Computed values

Q: What does r2SCAN+rVV10 give for the reaction O-Al(OMe)2* + H2O → O-Al(OH)(OMe)* + MeOH (co-reactant's ligand exchange; following O-H* + Al(OMe)3 → O-Al(OMe)2* + MeOH; the grafted Al is bonded to one O and one OH of the surface) on SiO<sub>2</sub>(101) (α-cristobalite, 4.9 single silanols/nm²) (periodic cell with a 1.63 nm² cross section)?
A: The zero-point energy correction to the activation barrier from the adsorbed state is -0.09 eV, the zero-point correction to E<sub>TS</sub> − E(separated reactants) is -0.01 eV, the ZPE correction to E<sub>ads</sub> (before reaction) is 0.08 eV and the ZPE(separated products) − ZPE(separated reactants) is 0.04 eV.

Task: estimate the r2SCAN+rVV10 result for the reaction N-H* + P(NMe2)3 → N-P(NMe2)2* + HNMe2 (first ligand exchange) on β-Si3N4(0001) with 6.0 NH2 and 6.0 NH per nm² (1.50 nm² cell).
Answer: zero-point energy correction to the activation barrier from the adsorbed state -0.01 eV, zero-point correction to E<sub>TS</sub> − E(separated reactants) -0.01 eV, ZPE correction to E<sub>ads</sub> (before reaction) 0.01 eV and ZPE(separated products) − ZPE(separated reactants) -0.01 eV

Q: What does r2SCAN+rVV10 give for the reaction O-H* + MnCp2 → O-Mn(C5H5)* + CpH (first ligand exchange) on hydroxylated (0001) surface of α-Al<sub>2</sub>O<sub>3</sub> with a bridging OH density of 15.3 nm⁻² (1.37 nm² slab cell) (remark: the saddle covers only a later part of the step)?
A: The zero-point energy correction to the activation energy from the adsorbed state is -0.22 eV and the zero-point vibrational contribution to the energy of the activated complex, relative to the separated reactants is -0.14 eV.

Task: estimate the r2SCAN+rVV10 result for the etch step (*NH)2(*O)Si(OH) + HCl(g) → (*NH)2SiCl(OH) + *OH (HCl breaking the Si-O back bond) on amorphous Si<sub>2</sub>N<sub>2</sub>O with 1.7 × 10¹⁴ NH<sub>2</sub>/cm², 3.4 × 10¹⁴ OH/cm² and 3.4 × 10¹⁴ NH/cm² (at the silicon atom that originally has 1.62 and 1.66 Å Si-O bonds and 1.70 and 1.73 Å Si-N bonds, losing the 1.66 Å bond, 1.18 nm² per cell) (remark: a proton is already shared or passed in the adsorbed state; one patch of a glass that a learned potential made; one site of one small amorphous model; the saddle covers only a later part of the step; the surface is metastable, as it has a lower form).
Answer: ZPE correction to the activation energy from the adsorbed state 0.00 eV

Q: What does r2SCAN+rVV10 give for the etch step (*Si)SiF3 + H2O(g) → *SiH + SiF3(OH)(g) (H2O breaking the last Si-Si back bond; once the site has reacted with 2 F2) on Si(110), with one F on each top Si atom (1.25 nm² cell)?
A: The ZPE correction to the activation energy from the adsorbed state is 0.08 eV, the zero-point energy difference, transition state minus isolated reactants is 0.12 eV and the ZPE correction to E<sub>ads</sub> (before reaction) is 0.04 eV.

Task: estimate the r2SCAN+rVV10 result for the reaction CCl4(g) → CCl3* + Cl* (dissociative adsorption; CCl3 goes to the As atom and Cl to the In atom) at a threefold atom at the trench's edge and the dimer atom that it bears (bare In and bare As) on bare InAs(001)-β2(2×4) (2.96 nm² slab cell) (remark: its electronic state is in doubt).
Answer: zero-point energy correction to the activation energy from the adsorbed state -0.03 eV and zero-point vibrational contribution to the energy of the activated complex, relative to the separated reactants -0.02 eV

Task: estimate the r2SCAN+rVV10 result for the reaction N-H* + MgCp2 → N-Mg(C5H5)* + CpH (first ligand exchange) on TiN(111) with a full monolayer of NH in the next-layer N positions (0.93 nm² slab cell).
Answer: zero-point contribution to the activation energy from an intermediate -0.11 eV, zero-point vibrational contribution to the energy of the activated complex, relative to the separated reactants -0.03 eV, ΔZPE_ads before reaction 0.01 eV and change in zero-point energy from the separated reactants to the separated products 0.00 eV

Task: estimate the r2SCAN+rVV10 result for the reaction AsH2* → AsH* + H* (decomposition of an adsorbed fragment; the group's H moves to a surface Si atom that is two bonds from its site, and its As atom bonds to a surface Ge atom that is two bonds from its site) at the two atoms of one dimer (Si-AsH2 and Si-H) on Si<sub>0.5</sub>Ge<sub>0.5</sub>(001)-(2×1) at the Si in-plane lattice parameter (ε = −2.0%), otherwise clean (2.36 nm² slab cell) (remark: one random arrangement of the alloy; the reference surface relaxed to a lower form).
Answer: ZPVE correction to the activation barrier -0.10 eV